Simulation summary

Formula, Symmetry, Method, Result, experiment
O24 Ti7 Zr5, Pc, r2SCAN meta-GGA, VB1–VB2 splitting 0.00 eV, -
Mn1 Ni1 Rh1 Sn1, F-43m, r2SCAN meta-GGA, net magnetic moment μ 1.2 μ_B/atom, "Mn1 Ni1 Rh1 Sn1 (L2_1 Heusler, Fm-3m): saturation moment per atom = 1.01 μB"